Calculated properties

formula	functional	length of the breaking Ta-N bond in the transition state [Å]	magnitude of the imaginary frequency at the transition state in the rigid-slab approximation [cm⁻¹]	total net Bader charge of the adsorbed species in the TS geometry [e]	ZPE correction to the forward barrier [eV]
reaction TaH(NH2)Cp2* → TaHCp2* + NH2* on N-terminated ε-TaN(10-11)	rev-vdW-DF2	3.44	153	-0.92	-0.04